Simulation summary

Task: estimate the r2SCAN+rVV10 result for the sodium indium chloride NaIn3Cl4 (Pmn2_1).
Answer: formation energy per atom -1.19 eV atom⁻¹

Q: What does r2SCAN shifted to the HSE06 gap give for Ag2NbO2(PO4) (C2/m)?
A: The index of refraction along b at a wavelength of 589 nm is 1.93, the refractive index at 589 nm at 27° to the c axis is 1.99 and the refractive index at 589 nm for light polarized at 24° to a is 2.08.

Q: What does r2SCAN+rVV10 shifted to the HSE06 gap give for C12H6F2N2O2 (P-1)?
A: The long-wavelength refractive index is 1.81, the high-frequency dielectric constant ε∞ is 3.29, the refractive index at a wavelength of 589 nm is 1.88, the optical birefringence (λ → ∞) is 0.516, the optical birefringence at 589 nm is 0.594 and the Abbe number (νd) is 16.

Task: estimate the r²SCAN result for the calcium gallium arsenide CaGaAs (Pnma).
Answer: ρλ product along the least favorable axis 276 ×10⁻¹⁶ Ω m²